Calculated properties

Compound	Symmetry	System	Functional	Remark	E_step per period (μ halfway between the pure-element limits) [meV]	Step energy per unit length at chemical potentials midway between the pure-element limits [meV/Å]	Step formation energy per period in the Ti-rich limit (μ_Ti of pure Ti) [meV]	Step formation energy per period in the N-rich limit (μ_N of pure N) [meV]
titanium nitride (TiN)	Fm-3m	close-packed ledge of type B (triangular microfacet) on the (111) surface, Ti-terminated,, monolayer-high unreconstructed step from the (331) vicinal surface, terrace width 6.0 Å, most stable edge termination in PBEsol for μ midway between the elemental limits, lowest-coordinated edge atom Ti (CN 3), N excess of 0.67 atoms per step period over bulk plus terraces	RPBE on rescaled PBEsol geometries	the same calculation in r2SCAN+rVV10 missed its lab check; the unreconstructed terrace may be unstable against steps	-461	-152.4	562	-1484